DFT results

Formula  Case  Method  Remark  Result
the aqueous cleavage of the Si-Ge bond of Si(OH)-Ge at a corner of a ten-atom cage cut from silicon and capped with H, as on a (111) face, with Si elsewhere (a cluster model of SiGe) by HF2⁻  3 further explicit waters, etchant at 1 mol/L, associative path  ωB97M-V/C-PCM//B3LYP-D4  this method missed its lab check; no saddle was found, so a constrained structure stands in for it  ΔG of TS2 vs. separated reactants (Si–Ge cleavage, 25 °C) 50.8 kJ mol⁻¹
aqueous WO2(OH)-OWO2OH + F⁻ reaction (W–O cleavage, WO3 cluster model)  with 3 extra explicit water molecules and 1 M etchant, route where the new group first attaches to the metal  ωB97M-V/SMD//B3LYP-D4  this method missed its lab check; no saddle was found, so a constrained structure stands in for it; includes the metal's uptake of water; the metal may hold too few waters; forms with a further bridge, which can be much lower, were left out  ΔG of TS2 vs. separated reactants (W–O cleavage, 25 °C) -42.1 kJ mol⁻¹
the aqueous cleavage of the Si-O bond of Si(OSiH3)F2-OSiH3 (a cluster model of SiO2) by F⁻  no further explicit waters, etchant at 1 mol/L, associative path  r²SCAN-D4/SMD//B3LYP-D4  this method missed its lab check; no saddle was found, so a constrained structure stands in for it; in ωB97M-V/SMD it lies below a neighboring minimum, so is no barrier from that side; with so few waters the separated reactants lie too high, so the etchant seems too reactive  ΔG of TS2 vs. separated reactants (Si–O cleavage, 25 °C) 16.3 kJ mol⁻¹
aqueous cleavage of the Sn-O bond of Sn(OH)3-OIn(OH)2(H2O) (a cluster model of an oxide of In, Ga, Zn or Sn, such as IGZO or ITO) by HF with H3O⁺  via initial addition of the incoming ligand to the metal, 1 M etchant as a preformed complex, 3 added explicit waters  PBE0-D3(BJ)/SMD//B3LYP-D4  this method missed its lab check; in ωB97M-V/SMD it lies below a neighboring minimum, so is no barrier from that side; includes the metal's uptake of water; the metal may hold too few waters; forms with a further bridge, which can be much lower, were left out  G_rel of the 2nd TS (2 H transfers, T = 25 °C, zero at isolated reactants) -115.5 kJ mol⁻¹
Si-N bond cleavage in SiF3-N(SiH3)2 (silicon nitride cluster model) by CH3COOH in water  associative attack at 1 molar etchant, with 3 more water molecules included explicitly  r²SCAN-D4/SMD//B3LYP-D4  this method missed its lab check; in ωB97M-V/SMD it lies below a neighboring minimum, so is no barrier from that side  ΔG of TS2 vs. separated reactants (H transfer, 25 °C) 0.6 kJ mol⁻¹
breaking of the Si-O bond in a cluster model of SiGe, Si(GeH3)3-OH, on reaction with HF2⁻ in the aqueous phase  associative attack at 1 molar etchant, with 3 more water molecules included explicitly  ωB97M-V/SMD//B3LYP-D4  this method missed its lab check; in ωB97M-V/SMD it lies below a neighboring minimum, so is no barrier from that side  relative Gibbs energy of TS2 (Si-O cleavage and H transfer, 25 °C, separated reactants = 0) 34.2 kJ mol⁻¹
breaking of the Si–Cl bond in SiH3-Cl by aqueous HF2⁻  associative attack at 1 molar etchant, with 3 more water molecules included explicitly  ωB97M-V/SMD//B3LYP-D4  this method missed its lab check; no saddle was found, so a constrained structure stands in for it  ΔG of TS2 vs. separated reactants (Si–Cl cleavage, 25 °C) -20.3 kJ mol⁻¹
reaction of NH3 with Ga(OH)2(H2O)–OGa(OH)2(H2O) (model compound for Ga2O3) that cleaves the Ga–O linkage in aqueous solution  with 3 extra explicit water molecules and 1 M etchant, route where the new group first attaches to the metal  LC-ωPBE-D3(BJ)/SMD//B3LYP-D4  this method missed its lab check; includes the metal's uptake of water; the metal may hold too few waters; forms with a further bridge, which can be much lower, were left out  ΔG of TS2 vs. separated reactants (Ga–O cleavage, 25 °C) 5.8 kJ mol⁻¹